Computed values

Q: What does r2SCAN give for VPd14Sn in P4/mmm?
A: The net magnetic moment is 0.07 μB/atom.